CsZnRuF6 (Imma) by r2SCAN meta-GGA → electrons per atom (filled shells, Cs 5p) 6.0, band centre from the valence band top (filled shells, Cs 5p) -8.16 eV, electrons per atom (filled shells, Zn 3d) 9.9, band centre from the valence band top (filled shells, Zn 3d) -5.36 eV, electrons per atom (filled shells, Ru 4d) 6.0, band centre from the valence band top (filled shells, Ru 4d) -2.37 eV